Computed values

With RPBE//rev-vdW-DF2, we obtain for the reaction Mo((CH3)3CN)2(N(CH3)2)2* → Mo((CH3)3CN)(N(CH3)2)2* + (CH3)3CN* on Si-terminated tetragonal MoSi2(112) (remark: only an estimate, as no saddle converged) a forward activation barrier from the adsorbed reactant of 1.93 eV and an E_TS − E(gas-phase reactant) of 1.87 eV. Calculations on the reaction CCHCHCHC* + O* → CCHCHCC* + OH* on the Ru(10-15) surface with optB88-vdW//rev-vdW-DF2 (remark: the same calculation in rev-vdW-DF2 missed its lab check) yield an activation energy E_a (reference: reactants adsorbed separately) of 1.87 eV. With r2SCAN+rVV10//rev-vdW-DF2, we obtain for SiHF3 surface species on a TaSi2(10-12) slab with silicon termination (remark: the same calculation in rev-vdW-DF2 missed its lab check on binding energies; some starts fell apart, so it may be short-lived) a free energy of adsorption with harmonic vibrational contributions at 200 °C and 10 Pa of 0.83 eV, a free energy of adsorption with harmonic vibrational contributions at 300 °C and 10 Pa of 1.04 eV and a free energy of adsorption with harmonic vibrational contributions at 400 °C and 10 Pa of 1.25 eV. With PBE0-D3(BJ)//ωB97X-D3(BJ), we obtain for the dissociative attachment process e + NH2Cl → Cl + NH2⁻ in the gas phase (remark: not checked against measurements) a 0 K thermochemical limit for the reaction of 2.02 eV. With rev-vdW-DF2, we obtain for an ordered monolayer of the thiol C18H38S (R-SH → RS* + ½ H2, R = octadecyl) on clean Cu(111) (4.55 molecules per nm², 1 per cell) (remark: not checked against measurements) a φ (uncoated substrate) of 5.09 eV. With r2SCAN with HSE06 band edges, we obtain for Pd at the Ge position (Pd_Ge) in ordered Ge0.25Si0.75 [No. 115] (an ordered alloy) (remark: this method missed its lab check) a highest stable charge state of 1 e. With DD-PBE0, we obtain for one F atom replacing one O atom in amorphous In-Ga oxide (In:Ga atomic ratio 2:1) (at an O site originally bonded to Ga at 1.83 Å, In at 2.03 Å, In at 2.11 Å) (remark: a learned potential made the glass; not checked against measurements; one site in one model) a reaction energy ΔE for V_O (charge 0) + ½F2 → filled site (charge +1) with E_F at the conduction band minimum (negative if favourable) of -4.16 eV and a reaction energy ΔE for V_O (charge +2) + ½F2 → filled site (charge +1) with E_F at the conduction band minimum (negative if favourable) of -4.44 eV. With r2SCAN-D4/SMD//B3LYP-D4 with no outer waters, we obtain for the binding of C4H4O6²⁻ to [Mg(H2O)6]²⁺ yielding [Mg(C4H4O6)(H2O)5] + H2O in aqueous solution (ligand, in any protonation state: L-tartrate) (remark: the same calculation in ωB97M-V/SMD missed its lab check; the method's mean absolute error on like measurements is 8.8 log units) a base-10 logarithm of the binding constant K at 25 °C of 8.1.